DFT results

| crystal | space group | case | theory | theoretical band-gap energy [eV] |
|---|---|---|---|---|
| Mo3Ta4 | No. 12 | - | r2SCAN+rVV10 | 0.00 |
| CdBiSb | P3m1 | (11-20) surface, 8.5 Å film | DFT (r2SCAN) | 0.00 |